Calculated properties

With rev-vdW-DF2, we obtain for a single Pd-for-Ru substitution in the uppermost atomic plane of Ru(0001) a height of Pd relative to the top atomic plane of the clean surface of 0.18 Å, a Pd displacement from the ideal lattice site of 0.18 Å, a nearest-neighbor Pd–Ru distance of 2.73 Å, a partial charge on Pd from Bader analysis of -0.29 e and a largest shift in a host atom's position of 0.05 Å.
Calculations on a single Pd-for-Si substitution 0.3 Å under the mixed Ni–Si termination of NiSi(111) (shortest axis b, longest axis c, palladium relaxes out of the lattice site) with rev-vdW-DF2 yield a height of Pd relative to the top atomic plane of the clean surface of -0.02 Å, a Pd displacement from the ideal lattice site of 0.86 Å, a nearest-neighbor Pd–Ni distance of 2.49 Å, a nearest-neighbor Pd–Si distance of 2.51 Å, a partial charge on Pd from Bader analysis of -0.31 e and a largest shift in a host atom's position of 0.30 Å.